Sn$_2$Ge$_3$Si$_7$ (space group No. 156), neutral $\mathrm{Ge_{Si}}$ defect (site 7 of 7), supercell of 36 atoms / LDA / D(E) averaged from about 0.4 eV below to about 0.4 eV above E$_F$: 0.128 states/eV per atom
Cd$_2$Au$_3$ (space group No. 12) / PBEsol / mean atomic volume: 18 A^3/atom